Computed values

GGA-PBEsol gives Ge migration by the vacancy mechanism in cubic Sc2O3 [Ia-3] (path: the lowest for long-range travel, on Sc's site, paired with a vacancy of Sc, charge -2) (remark: not checked against measurements) a migration barrier of 2.21 eV.

PBEsol on r2SCAN geometries gives Ag migration by the vacancy mechanism in Nb4N3 [I4/mmm] (on Nb's site, paired with a vacancy of Nb) (remark: not checked against measurements; activation energies built on it missed their lab check) a migration barrier within the (001) plane of 3.51 eV, an upper bound on the migration barrier for three-dimensional diffusion of 4.35 eV and a maximum saddle-point energy of the dopant-moving jumps, with the lowest dopant–vacancy pair as zero of 1.84 eV.

optB86b-vdW on r2SCAN geometries gives Mn migration by the vacancy mechanism in RuTi [Pm-3m] (on Ru's site, paired with a vacancy of Ru) (remark: not checked against measurements; an upper bound; activation energies built on it missed their lab check) an activation energy for migration in three dimensions of 4.05 eV and a maximum saddle-point energy of the dopant-moving jumps, with the lowest dopant–vacancy pair as zero of 3.43 eV.

PBEsol on r2SCAN geometries predicts that vanadium hopping between interstitial positions in WSi₂ [I4/mmm, #139] (remark: not checked against measurements) has a migration barrier within the (001) plane of 0.87 eV and an activation energy for migration in three dimensions of 1.92 eV.

RPBE gives the magnesium–vacancy pair moving on the silver sublattice in Ag [Fm3̄m, #225] (path: the lowest for long-range travel) a migration barrier of 0.52 eV.

RPBE predicts that diffusion of the Ti self-interstitial along the Σ5 (210)[001] symmetric tilt grain boundary in rock-salt TiN (remark: not checked against measurements) has a migration barrier along [001] of 0.35 eV, a migration barrier along [12̄0] of 2.82 eV, a minimum migration barrier over directions, relative to the bulk value of 0.19 eV and a migration barrier in the easiest direction minus the bulk's, plus the segregation energy of -7.29 eV.

RPBE on r2SCAN geometries gives silver hopping between interstitial positions in TiSi [Pnma, #62] (a > c > b) (remark: not checked against measurements) a migration energy along [010] of 1.67 eV, an activation energy for migration in three dimensions of 2.05 eV, a dissolution energy of Ag at the rate-limiting saddle point (reference: bulk silver) of 6.60 eV, a true interstitial energy above the ground-state configuration on a host lattice site of 0.25 eV and an E_m for the direct interstitial mechanism, solute never residing on a host site of 1.43 eV.

optB86b-vdW on r2SCAN geometries predicts that beryllium hopping between interstitial positions in Ta₄N₃ [I4/mmm, #139] (vacancy-ordered B1 superstructure) (remark: not checked against measurements; a lower path may be missing) has a migration barrier within the (001) plane of 4.31 eV, an upper bound on the migration barrier for three-dimensional diffusion of 4.70 eV and a dissolution energy of Be at the rate-limiting saddle point (reference: bulk beryllium) of 5.58 eV.